DFT results

## atomic C on the Si-terminated C54-TiSi2(111) surface, axes a < b < c, 1.5 C atoms/nm², most stable site
rev-vdW-DF2 results
remark: the clean surface is partly reconstructed; a host atom moved far off its site
maximum relaxation distance of any host atom: 1.22 Å
deformation energy E_def of the host lattice: 1.13 eV

## saddle point for O migration into the Al/Co-terminated (110) surface of CoAl, 1.5 O atoms/nm², between its most stable site up to 2.15 Å deep and that 2.15 to 4.3 Å deep
rev-vdW-DF2 results
maximum relaxation distance of any host atom: 0.41 Å
deformation energy E_def of the host lattice: 1.35 eV